{"formula": "NiCoSi4", "sg": "Pmmn", "case": "point defect v_{Ni}^0, pure-element reservoirs, 24-atom supercell", "xc": "DFT (PBEsol)", "defect formation energy [eV]": 2.56}